Computed values

formula & symmetry & system & measured & functional & remark & formation energy from the elements [eV/atom] \\
\hline
InSe & - & sheet & - & DFT (PBEsol) & - & -0.45 \\
SnPBr & Cm & - & - & DFT (PBEsol) & - & -0.20 \\
Bi$_{2}$InSb$_{3}$Te$_{9}$ & Cm & - & - & PBE+D3(BJ) & - & -0.18 \\
Hg2AlIn3Te8 & C2 & - & - & PBE+D3(BJ) & doubtful: it includes the strain energy of another functional's geometry & -0.25 \\
Pd$_{4}$Ni$_{2}$SnGe$_{2}$ & Pm & - & - & r2SCAN meta-GGA & - & -0.42 \\
BaCeO$_{2}$F$_{2}$ & R3m & - & - & SevenNet-l3i5 (machine-learned potential) & - & -3.51 \\
Mg4OF6 & P42/nmc & - & - & DFT-LDA & - & -3.48 \\
AlInGa₄P₄As₂ & Cm, no. 8 & - & - & PET-MAD-S 1.6 (machine-learned potential) & - & -0.49 \\
BiSbTe$_{3}$ & R$\bar{3}$m & sheet, number of layers: 1 & - & r2SCAN+D3(BJ) & doubtful: it includes the strain energy of another functional's geometry & -0.13 \\
B1 indium(III) nitride & - & - & InN (P63mc): formation enthalpy -4.8 kcal/mol, or -0.104 eV/atom (298 K) & DFT (PBEsol) & - & 0.17 \\
chalcopyrite In$_{0.5}$Ga$_{0.5}$P & I$\bar{4}$2d & - & - & DFT (PBEsol) & - & -0.30 \\
chalcopyrite silver indium diselenide & I$\bar{4}$2d & - & formation enthalpy -241.8 kJ/mol & DFT (PBEsol) & - & -0.37 \\
ThCr2Si2-type LaIr$_{2}$Si$_{2}$ & - & - & - & PET-OMat-S (machine-learned potential) & - & -1.05 \\
GaF3 & R-3c & - & formation enthalpy -278 kcal/mol (single crystal, 298 K) & PW91 & - & -2.62 \\
WMoSe$_{2}$Te$_{2}$ & Pmn2$_{1}$ & sheet, number of layers: 1 & - & PET-OMat-S+D3(BJ) (machine-learned potential) & - & -0.23 \\
AlBAs$_{2}$ & C2/m & - & - & PET-MAD-S 1.6 (machine-learned potential) & - & -0.06 \\
MgCdZn$_{4}$O$_{6}$ & Cm & - & - & DFT (PBE) & - & -1.54 \\
TiHf2NbO8 & C2/m & - & - & DFT-LDA & - & -3.43 \\
CsRbTi$_{4}$C$_{2}$P$_{2}$ & I4mm & - & - & r2SCAN meta-GGA & - & -0.58 \\
W$_{3}$MoSe$_{4}$Te$_{4}$ & Pm & - & - & LDA+SOC & doubtful: it includes the strain energy of another functional's geometry & -0.35 \\
TaWO4 & Cmmm & - & - & DFT (PBE) & - & -2.17 \\
ordered Mg$_{0.5}$Zn$_{0.5}$Te & P3m1 & - & - & vdW-DF & doubtful: it includes the strain energy of another functional's geometry & -0.65 \\
Mg2ZnCl6 & C2/m & - & - & PET-OMat-S+D3(BJ) (machine-learned potential) & - & -1.88 \\
ordered ZrSe$_{1.5}$S$_{0.5}$ & Cm & - & - & PET-OMat-S+D3(BJ) (machine-learned potential) & - & -1.43 \\